formula, symmetry, method, result
NdRbSe4Si, P2_1/m, r2SCAN+rVV10, hole mass (along b) 0.30 m_e; hole mass (at 7° from a) 3.7 m_e; hole mass (at 7° from the normal to the ab plane) 6.4 m_e
SSeZn2, R3m, r²SCAN, hole mass (in the ab plane) 0.46 m_e; hole mass (along c) 2.0 m_e